Crystal, Case, Theory, Remark, Co 2p3/2 BE shift from the substrate signal [eV]
bare Co(0001), "surface Co atom (bonded to 9 Co, and to F of the adsorbate; 0.2 Å above the adsorbate-free surface's top heavy atom; one of 2 alike) beside intact adsorbed HfF4, coverage 1.19 per nm²", PBEsol ΔSCF on r2SCAN+rVV10 geometries, "its lab check passed, but had no case like this; about the mean of a spin-split line", -0.13